Computed values

H/Ge2Si2/H (holes, ps = 2.1×10¹³ cm⁻²) was studied in VASP (PBE, rigid bands), where its Stark shift of Eg equals 119 meV, its V_gate equals -1.36 V and its capacitance equivalent thickness equals 1.75 nm.

CH3|Si4|H at −2.6% strain with 5×10¹² electrons per cm² was studied in VASP (PBE, rigid bands), where its Stark shift of Eg equals -12 meV.

CN|Ge4|H with 4.5×10¹² electrons per cm² was studied in our DFT code (LDA, rigid bands), where its Stark shift of Eg equals -11 meV, its V_gate equals -3.70 V and its capacitance equivalent thickness equals 2.41 nm.

Within our DFT code (LDA, rigid bands), the H/Ge1Si1Ge3/H slab under 2.5% compressive strain with an electron density of 1.5×10¹³ cm⁻² is found to have a Stark shift of Eg of -113 meV.

Within VASP (PBE, rigid bands), CN|Si1Ge1|H at +0.15% strain with 15×10¹² electrons per cm² is found to have a Stark shift of Eg of -31 meV, a V_gate of -1.71 V and a capacitance equivalent thickness of 1.73 nm.

the H/H-terminated Ge1Si2 slab strained by −1% with an areal electron density of 15×10¹² cm⁻² was studied in our DFT code (LDA, rigid bands), where its Stark shift of Eg equals 75 meV.

the CN/Ge2Si2/H stack (1.7% compressive strain, 2.5E13 electrons/cm²) was studied in Quantum ESPRESSO (PBE, charged gate), where its Stark shift of Eg equals 119 meV.